crystal, space group, case, theory, remark, result, lab value
Sn3SiO8, No. 148, +2% [11-20] uniaxial strain, mBJ, doubtful, directionally averaged hole effective mass (harmonic mean) 2.148 mₑ, -
AsPN2Cl4, No. 8, -, DFT-LDA, -, directionally averaged hole effective mass (harmonic mean) 2.778 mₑ, -
GeBi2Sb2Te7, No. 164, -, rev-vdW-DF2, -, directionally averaged hole effective mass (harmonic mean) 0.075 mₑ, -
Zn3SSe2, No. 36, -, GLLB-SC, -, directionally averaged hole effective mass (harmonic mean) 0.405 mₑ, -
TeGeO4, No. 65, -, PBE+D3, -, directionally averaged hole effective mass (harmonic mean) 0.565 mₑ, -
W3MoS4Se4, No. 6, +0.75% [010] uniaxial strain, GFN1-xTB (tight binding), -, directionally averaged hole effective mass (harmonic mean) 0.748 mₑ; energy relative to the unstrained structure 0.521 meV/atom; σ_uniaxial (tensile > 0) 1.244 GPa, -
tantalum oxide (Ta2O5), No. 59, -3% [001] uniaxial strain, GGA-PBE, -, directionally averaged hole effective mass (harmonic mean) 1.832 mₑ, -
KSbS2, No. 166, -, PW91, doubtful, directionally averaged hole effective mass (harmonic mean) 1.447 mₑ, -
MgCd5S6, P31m, +2% uniaxial strain along [0001], r²SCAN, -, directionally averaged hole effective mass (harmonic mean) 0.485 mₑ; energy relative to the unstrained structure 1.915 meV/atom; σ_uniaxial (tensile > 0) 1.356 GPa, -
PbH2GeO4, No. 122, -, mBJ, doubtful, directionally averaged hole effective mass (harmonic mean) 2.207 mₑ, -
3C-GaP, -, under biaxial strain of -1.2% in the (001) plane, GGA-PBE, -, directionally averaged hole effective mass (harmonic mean) 0.204 mₑ; energy relative to the unstrained structure 2.750 meV/atom; mean in-plane stress σ_∥ (positive = tensile) -1.674 GPa, "unstrained GaP (sphalerite, F-43m): hole mass = 0.67 m_e"
barium tungsten oxide (Ba3WO6), No. 148, under biaxial strain of -0.8% in the (0001) plane, GGA-PBEsol, doubtful, directionally averaged hole effective mass (harmonic mean) 3.359 mₑ, -
SnPtS4, P3m1, -0.8% biaxial strain in the (0001) plane, DFT-LDA, doubtful, directionally averaged hole effective mass (harmonic mean) 1.344 mₑ, -
GaAl2AsSb2, No. 44, -, GGA-PBEsol, -, directionally averaged hole effective mass (harmonic mean) 0.123 mₑ; Hill shear modulus 32.07 GPa; Young's modulus (Voigt–Reuss–Hill average) 81.20 GPa; Hill-averaged Poisson ratio 0.266; empirical-model Hv 4.843 GPa, -
SnSiO4, No. 5, under biaxial strain of +2.4% in the (010) plane, GGA-PBE, -, directionally averaged hole effective mass (harmonic mean) 1.903 mₑ; energy relative to the unstrained structure 3.859 meV/atom; mean in-plane stress σ_∥ (positive = tensile) 1.680 GPa, -
GaAlAsSb, No. 160, -, rSCAN, -, directionally averaged hole effective mass (harmonic mean) 0.127 mₑ, -
lutetium indium gallium oxide (LuInGa2O6), No. 146, -, GGA-PBEsol, doubtful, directionally averaged hole effective mass (harmonic mean) 2.598 mₑ, -
anatase-type ZrO2, -, -, GGA-PBE, doubtful, directionally averaged hole effective mass (harmonic mean) 1.209 mₑ, -
Hf2ZrS2Se4, -, 2D sheet, r²SCAN, -, directionally averaged hole effective mass (harmonic mean) 0.223 mₑ, -
Hf3Si3N8, No. 146, -, GGA-PBEsol, -, directionally averaged hole effective mass (harmonic mean) 1.549 mₑ, -
InAlB2N4, R3m, -, DFT-LDA, -, directionally averaged hole effective mass (harmonic mean) 0.851 mₑ, -
tungsten molybdenum oxide (WMoO4), No. 187, under biaxial strain of -2% in the (0001) plane, optB88-vdW, -, directionally averaged hole effective mass (harmonic mean) 0.523 mₑ; energy relative to the unstrained structure 20.05 meV/atom; mean in-plane stress σ_∥ (positive = tensile) -14.55 GPa, -
Cd3SSe2, I-4m2, -, GGA-PBE, -, directionally averaged hole effective mass (harmonic mean) 0.204 mₑ, -
Sn2GeSiO8, No. 82, under biaxial strain of +1.6% in the (110) plane, GGA-PBEsol, doubtful, directionally averaged hole effective mass (harmonic mean) 0.984 mₑ, -